First-principles data

r2SCAN meta-GGA predicts that alpha-CdP2 has a heat of formation of -0.2 eV/atom.